Relaxed structures from a DFT study of the aqueous equilibrium [AsO2(H3SiO4)(OH)]⁻ ⇌ [AsO3(H3SiO4)]²⁻ + H⁺; ligand, in any protonation state: silicate

They can include metastable forms and fragments. Learned potentials proposed many of the starting structures.

A dissolved species (1 As, 3 H, 7 O and 1 Si atoms, charge -2, singlet), relaxed in B3LYP-D4 in a continuum of water:
12
pbc="F F F"
As 0.819 1.086 -1.298
O 1.069 0.054 0.208
Si -0.266 -0.712 0.781
O -1.367 0.449 1.161
O 0.018 -1.65 2.084
O -0.797 -1.736 -0.388
O -0.348 2.186 -0.763
O 0.196 -0.05 -2.384
O 2.325 1.712 -1.654
H 0.131 -1.223 2.947
H -1.219 1.24 0.579
H -0.562 -1.355 -1.273

A dissolved species (1 As, 3 H, 7 O and 1 Si atoms, charge -2, singlet), relaxed in B3LYP-D4 in a continuum of water:
12
pbc="F F F"
As 0.552 -1.662 -0.865
O 0.64 -0.473 0.459
Si -0.197 0.968 0.654
O 0.925 2.174 0.828
O -1.231 1.132 -0.533
O -0.816 0.96 2.191
O 0.151 -3.133 -0.202
O -0.804 -1.035 -1.805
O 1.961 -1.561 -1.744
H 1.401 2.438 0.027
H -1.515 0.315 2.369
H -1.069 -0.124 -1.378

A dissolved species (1 As, 3 H, 7 O and 1 Si atoms, charge -2, singlet), relaxed in B3LYP-D4 in a continuum of water:
12
pbc="F F F"
As -0.569 1.949 -0.262
O -0.555 0.426 0.662
Si 0.257 -0.999 0.343
O -0.842 -2.24 0.449
O 1.185 -1.189 1.703
O 1.011 -0.897 -1.044
O 0.401 1.507 -1.67
O -2.138 2.251 -0.722
O 0.217 3.107 0.635
H -1.356 -2.422 -0.352
H 1.67 -2.023 1.786
H 0.719 0.529 -1.529

A dissolved species with 12 outer waters (1 As, 27 H, 19 O and 1 Si atoms, charge -2, singlet), relaxed in B3LYP-D4 in a continuum of water:
48
pbc="F F F"
As 0.506 1.65 -0.482
O 1.325 0.149 0.063
Si 0.743 -1.141 0.9
O -0.679 -0.659 1.584
O 1.819 -1.66 1.992
O 0.486 -2.399 -0.118
O -0.758 1.824 0.639
O -0.041 1.305 -2.04
O 1.688 2.83 -0.375
H 2.341 -0.96 2.482
H -0.878 0.297 1.357
H 0.108 -2.11 -1.012
O -3.251 2.6 0.104
H -2.318 2.322 0.325
H -3.815 2.051 0.668
O 3.25 0.253 3.151
H 3.137 0.319 4.111
H 2.995 1.15 2.797
O 3.689 2.348 -2.204
H 3.007 2.545 -1.515
H 3.194 1.795 -2.845
O 2.526 2.708 2.25
H 1.635 2.787 2.662
H 2.322 2.75 1.281
O -3.2 -1.296 -1.919
H -3.14 -0.317 -2.049
H -3.222 -1.431 -0.946
O 2.27 -4.503 -0.446
H 1.641 -3.758 -0.323
H 1.787 -5.282 -0.133
O -0.139 2.782 3.072
H -0.341 2.06 3.685
H -0.387 2.43 2.174
O -2.766 1.39 -2.367
H -3.069 1.847 -1.55
H -1.78 1.383 -2.273
O -0.485 -1.432 -2.349
H -1.468 -1.485 -2.244
H -0.296 -0.464 -2.268
O -3.046 -1.836 0.818
H -3.746 -1.621 1.452
H -2.23 -1.395 1.158
O 1.927 0.834 -3.833
H 1.196 0.995 -3.178
H 2.091 -0.119 -3.789
O -1.586 -4.253 0.537
H -2.256 -3.553 0.678
H -0.786 -3.734 0.319

A dissolved species with 12 outer waters (1 As, 27 H, 19 O and 1 Si atoms, charge -2, singlet), relaxed in B3LYP-D4 in a continuum of water:
48
pbc="F F F"
As -0.76 2.093 0.278
O -0.887 0.434 0.869
Si -0.279 -0.961 0.174
O -1.603 -1.907 -0.075
O 0.616 -1.746 1.311
O 0.524 -0.564 -1.146
O -0.375 1.835 -1.424
O -2.253 2.808 0.432
O 0.525 2.836 1.04
H -1.394 -2.767 -0.526
H 1.561 -1.465 1.456
H 0.061 0.908 -1.475
O -3.031 -2.396 2.314
H -2.244 -2.461 2.897
H -2.635 -2.237 1.431
O 0.002 4.839 2.79
H 0.184 4.101 2.153
H 0.86 5.027 3.198
O -4.15 0.982 -0.309
H -5.011 1.427 -0.309
H -3.511 1.658 0.034
O 3.09 0.071 -0.883
H 3.112 1.043 -0.708
H 2.121 -0.144 -1.005
O 3.185 -1.028 1.59
H 3.263 -0.579 0.706
H 3.302 -0.324 2.245
O 1.257 -2.689 -2.602
H 2.204 -2.766 -2.356
H 0.969 -1.86 -2.126
O 3.977 -2.414 -1.791
H 4.192 -2.915 -0.99
H 3.808 -1.499 -1.472
O -3.134 4.063 -1.878
H -2.795 3.712 -1.021
H -3.148 3.261 -2.434
O -2.821 1.263 -2.788
H -3.375 1.066 -2.001
H -1.938 1.435 -2.398
O 2.894 2.75 -0.254
H 2.024 2.783 0.23
H 3.553 3.044 0.393
O -0.556 -2.47 3.689
H -0.081 -2.238 2.855
H -0.274 -3.374 3.893
O -0.727 -4.127 -1.392
H -0.366 -4.778 -0.771
H 0.065 -3.731 -1.841
